Sc4FeAl3 (space group P4/mmm) by DFT-PBEsol → K0 92 GPa
BaCa4Te5 (space group C2/m), (100) surface, 13.1 Å film by DFT-PBEsol → ionization potential (IP) 4.91 eV
Sc2C (space group P-3m1), N substituting for C, 1 in 9 by HSE12 → density of electronic states g(E) within roughly 0.4 eV on either side of the Fermi level 0.500 states/eV per atom
LaIrRhAs2(100) slab (space group P4/nmm), 4.3 Å thick by r2SCAN+D3(BJ)-ATM+SOC (remark: doubtful: it includes the strain energy of another functional's geometry) → γ_surf 1.15 J m-2
V15Rh (space group Pm-3m), Ti substituting for V (site 4 of 4), 1 in 30 by DFT-r2SCAN → density of electronic states g(E) within roughly 0.4 eV on either side of the Fermi level 1.390 states/eV per atom
LaYPS (space group R3m) by DFT (LDA) → calculated band gap Eg 0.00 eV
CdSn4Te5(100) slab (space group I4/m), 4.9 Å thick by DFT-r2SCAN (remark: doubtful: it includes the strain energy of another functional's geometry) → γ_surf 0.29 J m-2
Heusler TiCo2Al, substitutional copper on the cobalt site, substituted fraction x = 1/16 by r2SCAN+rVV10 (remark: doubtful: the average over energy may be far from the value at the Fermi level itself, and can even change the other way) → spin polarization around the Fermi energy 69.19 %